Simulation summary

Within GGA-PBEsol, wurtzite GaN with Zn on 2.08% of the cation sites and O on 2.08% of the anion sites (stress-free, one quasi-random Ga47ZnN47O cell) (remark: not checked against measurements) is found to have an ε11^S (static, ⊥ c) of 10.16 and a static relative permittivity εr along c at constant strain of 11.24.